First-principles data

r2SCAN gives a neutral Te vacancy (site 1 of 2) in Y8SiBi3Te4 (R-3m) (32-atom cell) a mean outward displacement of first-shell atoms from the defect site of 0.062 Å and a maximum host-atom displacement of 0.065 Å.
r2SCAN predicts that a neutral In vacancy (site 4 of 4) in ScIn4N5 (Cm) (30-atom cell) has a mean outward displacement of first-shell atoms from the defect site of 0.244 Å and a maximum host-atom displacement of 0.297 Å.